Relaxed structures from a DFT study of a vacancy of O at the 180° domain wall on (010) in polar orthorhombic (Pca21) HfO2

They can include metastable forms and reference structures, such as a clean host or a free molecule. Learned potentials proposed many of the starting structures, and made any amorphous part.

The defect with the wall at one place (Hf56O111), relaxed in r2SCAN+rVV10:
167
Lattice="5.1112 5.1266 0 -5.1112 5.1266 0 0.0002 0.0001 34.3494" pbc="T T T"
O -1.238 1.346 0.24
O -3.793 6.346 0.24
O 1.318 6.346 0.24
O -1.238 6.473 0.24
Hf 0.088 2.743 1.12
Hf -2.467 4.949 1.12
Hf 2.644 4.949 1.12
Hf 0.089 7.869 1.12
O -3.117 3.198 2.048
O 1.994 3.198 2.048
O -0.562 4.492 2.048
O -0.562 9.618 2.048
O -0.55 1.925 2.842
O -3.106 5.764 2.842
O 2.005 5.764 2.841
O -0.55 7.051 2.842
Hf 0.103 0.173 3.77
Hf 0.103 5.3 3.77
Hf -2.453 7.515 3.77
Hf 2.658 7.514 3.769
O -1.178 3.796 4.674
O -3.734 3.891 4.675
O 1.377 3.891 4.675
O -1.178 8.922 4.675
O -1.179 1.229 5.131
O -1.179 6.356 5.131
O -3.734 6.457 5.132
O 1.377 6.457 5.131
Hf 0.099 2.733 6.036
Hf -2.457 4.952 6.035
Hf 2.654 4.952 6.035
Hf 0.099 7.86 6.036
O -3.131 3.216 6.984
O 1.979 3.216 6.985
O -0.576 4.469 6.984
O -0.577 9.595 6.985
O -0.573 1.905 7.74
O -3.129 5.778 7.74
O 1.982 5.778 7.74
O -0.573 7.032 7.74
Hf 0.102 0.167 8.687
Hf 0.103 5.294 8.687
Hf -2.453 7.514 8.686
Hf 2.657 7.514 8.687
O -1.175 3.787 9.597
O -3.731 3.894 9.598
O 1.381 3.894 9.599
O -1.175 8.912 9.599
O -1.175 1.223 10.046
O -1.175 6.349 10.046
O -3.73 6.458 10.046
O 1.381 6.456 10.049
Hf 0.102 2.731 10.955
Hf 2.659 4.95 10.957
Hf -2.454 4.951 10.956
Hf 0.102 7.854 10.96
O -3.127 3.212 11.902
O 1.977 3.216 11.912
O -0.577 4.464 11.907
O -0.572 9.592 11.905
O -0.577 1.901 12.656
O -3.132 5.78 12.657
O 1.989 5.773 12.664
O -0.574 7.027 12.662
Hf 0.103 0.172 13.604
Hf 0.108 5.282 13.61
Hf -2.455 7.515 13.613
Hf 2.662 7.518 13.604
O -1.168 3.778 14.525
O -3.731 3.894 14.501
O 1.376 3.89 14.535
O -1.177 8.918 14.514
O -1.164 1.237 14.981
O -1.167 6.339 14.967
O -3.726 6.45 14.969
O 1.382 6.461 14.962
Hf 0.102 2.7 15.916
Hf -2.45 4.939 15.861
Hf 2.663 4.969 15.883
Hf 0.101 7.858 15.862
O -3.132 3.205 16.797
O 1.997 3.216 16.809
O -0.554 9.63 16.805
O -0.588 4.401 16.854
O -3.107 5.761 17.573
O 1.963 5.781 17.576
O -0.582 7.028 17.556
Hf 0.115 0.192 18.491
Hf 0.087 5.309 18.526
Hf -2.481 7.517 18.518
Hf 2.643 7.523 18.505
O -1.185 3.792 19.414
O -3.74 3.905 19.411
O 1.373 3.91 19.421
O -1.188 8.922 19.404
O -1.173 1.241 19.789
O -1.185 6.365 19.874
O -3.734 6.454 19.888
O 1.374 6.463 19.881
Hf 0.103 2.746 20.758
Hf -2.458 4.951 20.777
Hf 2.665 4.963 20.763
Hf 0.092 7.876 20.764
O -3.116 3.209 21.702
O 2.006 3.214 21.697
O -0.553 4.492 21.698
O -0.551 9.632 21.689
O -0.577 1.926 22.468
O -3.117 5.768 22.497
O 1.996 5.765 22.492
O -0.562 7.066 22.492
Hf 0.088 0.186 23.416
Hf 0.089 5.313 23.415
Hf -2.467 7.52 23.416
Hf 2.641 7.516 23.417
O 1.317 3.788 24.298
O -1.237 3.913 24.296
O 3.874 3.916 24.297
O 1.316 8.915 24.299
O -1.205 1.227 24.778
O 1.347 1.353 24.782
O -1.207 6.351 24.782
O 1.349 6.479 24.784
Hf 0.023 2.75 25.663
Hf -2.533 4.954 25.66
Hf 2.579 4.955 25.661
Hf 0.023 7.875 25.663
O -1.884 3.204 26.588
O -4.44 4.499 26.589
O 0.673 4.5 26.589
O -1.885 8.33 26.587
O 0.662 1.932 27.386
O -1.893 5.769 27.384
O 3.219 5.77 27.383
O 0.662 7.059 27.386
Hf 0.013 0.18 28.312
Hf 0.012 5.307 28.312
Hf -2.543 7.519 28.311
Hf 2.568 7.52 28.312
O 1.294 3.805 29.21
O -1.261 3.894 29.21
O 3.85 3.894 29.21
O 1.294 8.932 29.211
O -1.262 1.33 29.676
O -3.817 6.368 29.677
O 1.294 6.368 29.676
O -1.262 6.457 29.676
Hf 0.013 2.742 30.574
Hf -2.543 4.955 30.573
Hf 2.568 4.955 30.573
Hf 0.013 7.869 30.574
O -1.893 3.204 31.502
O -4.448 4.492 31.502
O 0.663 4.492 31.502
O -1.893 8.33 31.502
O 0.671 1.933 32.299
O -1.883 5.763 32.298
O 3.228 5.763 32.298
O 0.671 7.059 32.298
Hf 0.023 0.181 33.224
Hf 0.024 5.307 33.224
Hf -2.532 7.513 33.223
Hf 2.579 7.513 33.224
O -1.206 3.783 34.104
O -3.762 3.91 34.105
O 1.349 3.91 34.105
O -1.206 8.909 34.104
